Q: What does hybrid DFT (HSE06) give for the complex formed by Ta substituting for Sn and a Sn-site vacancy in cassiterite (stannic oxide) (remark: the host may rearrange around Ta_Sn–v_Sn(0); Ta_Sn–v_Sn can rearrange into a lower defect)?
A: The E(-2/0) - E_VBM is 1.92 eV and the E_CBM - E(-2/0) is 0.92 eV.